r²SCAN+rVV10 predicts that S substituting for O near the interface of amorphous HfO₂ on single-layer MoS₂ (1.4 Å into the amorphous HfO2 from interface 2, at a site bonded to 3 Hf) (remark: one site in one model; includes a wider rearrangement of the stack; the same calculation in HSE06 missed its lab check) has an energy separation from the monolayer MoS₂ VBM up to the (+2/0) transition level of 1.25 eV.